formula  space group  case  theory  remark  formation energy E_f [eV]
K2SiAs2  Ibam, no. 72  neutral Ne interstitial, pure-element reservoirs, 30-atom supercell  HSE06  doubtful: it includes the strain energy of another functional's geometry  0.57
Y2SnC  R-3m  neutral Sn vacancy, 28-atom cell, from the pure elements  r²SCAN+SOC  doubtful: it includes the strain energy of another functional's geometry  1.64
BiNiAu  F-43m, no. 216  neutral missing Bi atom, pure-element reservoirs, 24-atom supercell  LAK  doubtful: it includes the strain energy of another functional's geometry  1.03
Sn3InCuAu  P3m1, no. 156  neutral missing Au atom (next to 1 Au, 1 Cu and 6 Sn), pure-element reservoirs, 36-atom supercell  vdW-DF-cx  doubtful: it includes the strain energy of another functional's geometry  0.76